crystal  symmetry  case  theory  remark  result
hexagonal LaH3O3  P6_3/m  neutral hydrogen vacancy, relative to the pure elements, supercell of 28 atoms  mBEEF  doubtful: it includes the strain energy of another functional's geometry  E_form 2.55 eV
Zr5In  Cmmm  -  r²SCAN+D3(BJ)  -  electronic DOS in a window of about ±0.2 eV centered on the Fermi energy 1.108 states/eV per atom